Calculations on SrCuInSe3 (P2_1/m) with r2SCAN+rVV10 yield a second-order elastic constant C11 of 65.2 GPa, a second-order elastic constant C12 of 31.7 GPa, a second-order elastic constant C13 of 39.5 GPa, a second-order elastic constant C22 of 103 GPa, a second-order elastic constant C23 of 32.7 GPa and a second-order elastic constant C33 of 94.7 GPa. With r2SCAN meta-GGA, we obtain for LiOsO3 (R-3c) a second-order elastic constant C11 of 341 GPa, a second-order elastic constant C12 of 111 GPa, a second-order elastic constant C13 of 138 GPa, a second-order elastic constant C33 of 251 GPa, a second-order elastic constant C44 of 130 GPa and a second-order elastic constant C14 of -53.3 GPa. With r2SCAN meta-GGA, we obtain for Al8SiO14 (Pmc21) a second-order elastic constant C44 of 65.6 GPa, a second-order elastic constant C55 of 70.1 GPa and a second-order elastic constant C66 of 91.6 GPa. Calculations on LaW2B6 (Immm) with r2SCAN meta-GGA yield a second-order elastic constant C44 of 197 GPa, a second-order elastic constant C55 of 195 GPa and a second-order elastic constant C66 of 226 GPa. Calculations on CaNTe (P2_1/c) with r2SCAN+rVV10 yield a second-order elastic constant C44 of 31.1 GPa, a second-order elastic constant C55 of 11.8 GPa, a second-order elastic constant C66 of 7.5 GPa, a second-order elastic constant C15 of 1.0 GPa, a second-order elastic constant C25 of -5.3 GPa and a second-order elastic constant C35 of -8.7 GPa. Calculations on SrAu2(SO4)4 (C2/c) with r2SCAN meta-GGA yield a second-order elastic constant C11 of 74.1 GPa, a second-order elastic constant C12 of 22.1 GPa, a second-order elastic constant C13 of 7.8 GPa, a second-order elastic constant C22 of 57.2 GPa, a second-order elastic constant C23 of 23.5 GPa and a second-order elastic constant C33 of 31.0 GPa. Calculations on Sr2HoMoO6 (P2_1/c) with r2SCAN+U yield a second-order elastic constant C44 of 74.0 GPa, a second-order elastic constant C55 of 67.0 GPa, a second-order elastic constant C66 of 92.0 GPa, a second-order elastic constant C15 of -6.9 GPa, a second-order elastic constant C25 of 4.0 GPa and a second-order elastic constant C35 of -2.7 GPa. With r2SCAN meta-GGA, we obtain for Ag2S2O7 (P-1) a second-order elastic constant C24 of -4.4 GPa, a second-order elastic constant C25 of 5.2 GPa, a second-order elastic constant C26 of -4.5 GPa, a second-order elastic constant C34 of -7.1 GPa, a second-order elastic constant C35 of 9.7 GPa and a second-order elastic constant C36 of 0.7 GPa. With r2SCAN meta-GGA, we obtain for Ti4GaSn (C2/m) a second-order elastic constant C44 of 96.1 GPa, a second-order elastic constant C55 of 78.8 GPa, a second-order elastic constant C66 of 111 GPa, a second-order elastic constant C15 of -15.9 GPa, a second-order elastic constant C25 of -5.2 GPa and a second-order elastic constant C35 of 16.1 GPa. Calculations on Sr2O(SO4) (C2/m) with r2SCAN meta-GGA (remark: elastically unstable) yield a second-order elastic constant C44 of -25.8 GPa, a second-order elastic constant C55 of 24.8 GPa, a second-order elastic constant C66 of 16.9 GPa, a second-order elastic constant C15 of 7.7 GPa, a second-order elastic constant C25 of -1.3 GPa and a second-order elastic constant C35 of -9.2 GPa. Calculations on FeNbF6 (P-1) with r2SCAN+U yield a second-order elastic constant C44 of 34.2 GPa, a second-order elastic constant C55 of 24.9 GPa, a second-order elastic constant C66 of 21.2 GPa, a second-order elastic constant C14 of 16.5 GPa, a second-order elastic constant C15 of 1.4 GPa and a second-order elastic constant C16 of -0.6 GPa. Calculations on Zr6C2ON3 (C2/m) with r2SCAN meta-GGA yield a second-order elastic constant C46 of 25.2 GPa.